Simulation summary

Within DFT (PBEsol), CuAlSO in P2/m, no. 10 (remark: doubtful: the cell and its end members may not have kept one structure) is found to have a mixing energy relative to CuAlO2 and CuAlS2 in the R-3m structure of 224.6 meV/atom.